Calculated properties

fresnoite-type V₃Tl₂O₈; r2SCAN+U; bulk modulus 42 GPa
gadolinium aluminum garnet (Gd₃Al₅O₁₂), Cuᵢ; r2SCAN; V(host + one Cu atom) − V(host) 17.3 Å3; change in total cell magnetisation on addition of one copper atom 1 μ_B